{"formula": "Na3BiO3", "sg": "I-43m, cubic", "xc": "r2SCAN meta-GGA", "density [g/cm³]": 4.88, "energy above competing phases [meV/atom]": -78, "cohesive energy [eV/atom]": 3.57}
{"formula": "TaO(AsO4)", "sg": "P212121, orthorhombic", "xc": "r2SCAN meta-GGA", "formation energy [eV/atom]": -2.22}
{"formula": "Li7In", "sg": "Fm-3m", "xc": "r2SCAN meta-GGA", "formation energy [eV/atom]": -0.14}
{"formula": "Ba3Ir4Pb4", "sg": "I-43m, cubic", "xc": "DFT (PBEsol)", "volume [Å³/atom]": 26.2}